Simulation summary

Crystal	Space group	System	Functional	Remark	Result
tetragonal Sc2ZrZn	P4/mmm, no. 123	-	DFT-LDA	-	density of states within about 0.4 eV of the Fermi level 1.083 states/eV per atom
hexagonal SrPdAs	P6_3/mmc, no. 194	substitutional Ag impurity at the Pd site, 1 in 8	HSE12s	doubtful	density of states within about 0.4 eV of the Fermi level 0.328 states/eV per atom
tetragonal Zr3In2Al	P4/mmm, no. 123	-	r2SCAN+SOC	-	density of states within about 0.4 eV of the Fermi level 0.629 states/eV per atom
cubic ScAgCuIn	F-43m, no. 216	substitutional Pt impurity at the Cu site, 1 in 8	hybrid DFT (HSE06)	-	density of states within about 0.4 eV of the Fermi level 0.302 states/eV per atom
orthorhombic NbPt2	Immm, no. 71	substitutional In impurity at the Pt site, 1 in 18	LAK	-	density of states within about 0.4 eV of the Fermi level 0.492 states/eV per atom
Ti6Ga2C	P4/mmm	W substituting for Ti (12-fold site), 1 in 24	hybrid DFT (HSE06)	-	density of states within about 0.4 eV of the Fermi level 0.636 states/eV per atom
tetragonal Sr2Pd4AuGa3	P-4m2, no. 115	-	WC	-	density of states within about 0.4 eV of the Fermi level 0.453 states/eV per atom
triclinic Pt5S4Se3Te3	P1, no. 1	-	HISS	-	density of states within about 0.4 eV of the Fermi level 0.127 states/eV per atom
A15 Nb3Pt	-	substitutional Mo impurity at the Pt site, 1 in 8	rev-vdW-DF2	-	density of states within about 0.4 eV of the Fermi level 1.000 states/eV per atom
tetragonal RuCo2Ni	P4/mmm, no. 123	substitutional Au impurity at the Ru site, 12.5% Au	N12	-	density of states within about 0.4 eV of the Fermi level 1.477 states/eV per atom; spin polarisation near the Fermi level -12.42 %; net spin moment of the cell 31.7 μB; largest spin moment on one atom 1.423 μB
Au2Ag	I41/amd	neutral Au vacancy (next to 6 Ag and 6 Au), 24-atom cell	DFT (PBEsol)	-	density of states within about 0.4 eV of the Fermi level 0.321 states/eV per atom
MoAl5	P6322	Be substituting for Al (site 1 of 3), 1 in 40	DFT (PBEsol)	-	density of states within about 0.4 eV of the Fermi level 0.208 states/eV per atom
BaPd4B	Pnma	Au substituting for Pd (11-fold site), 1 in 16	HSE03	-	density of states within about 0.4 eV of the Fermi level 0.256 states/eV per atom
monoclinic MgAg3ZnGa	P2_1/m, no. 11	-	r2SCAN-L	-	density of states within about 0.4 eV of the Fermi level 0.277 states/eV per atom
orthorhombic SrZn2GaPb	Fmm2, no. 42	-	DFT-LDA	-	density of states within about 0.4 eV of the Fermi level 0.275 states/eV per atom
CaCuO2	P4/mmm	In substituting for Ca, 1 in 8	DFT (PBEsol)	-	density of states within about 0.4 eV of the Fermi level 0.166 states/eV per atom
hexagonal Ta2PtAl3	P6_3/mmc, no. 194	-	SOGGA	-	density of states within about 0.4 eV of the Fermi level 0.384 states/eV per atom
trigonal TiPdGe	P31m, no. 157	substitutional Ru impurity at the Ti site, 1 in 9	DFT (PBEsol)	-	density of states within about 0.4 eV of the Fermi level 0.705 states/eV per atom
hexagonal Sr2NiCuAs2	P-6m2, no. 187	-	DFT-LDA	doubtful	density of states within about 0.4 eV of the Fermi level 0.407 states/eV per atom
tetragonal CaCu2Sb2O4Se2	I4/mmm, no. 139	-	HSE06+D3(BJ)	-	density of states within about 0.4 eV of the Fermi level 0.254 states/eV per atom
tetragonal Pt9Pd2Au	P4/mmm, no. 123	neutral Pd on the Pt site (site 2 of 4), 24-atom cell	DFT-LDA	-	density of states within about 0.4 eV of the Fermi level 1.514 states/eV per atom
hexagonal Zr5GeSb3	P6_3/mcm, no. 193	substitutional Ga impurity at the Ge site, 1 in 4	optPBE-vdW	-	density of states within about 0.4 eV of the Fermi level 0.479 states/eV per atom
tetragonal titanium trialuminide	I4/mmm, no. 139	substitutional Cd impurity at the Ti site (site 2 of 2), 12.5% Cd	DFT (r2SCAN)	-	density of states within about 0.4 eV of the Fermi level 0.334 states/eV per atom
trigonal Mg3Pd4Al2	P-3m1, no. 164	substitutional Ni impurity at the Pd site (8-fold site), 1 in 16	hybrid DFT (HSE06)	-	density of states within about 0.4 eV of the Fermi level 0.320 states/eV per atom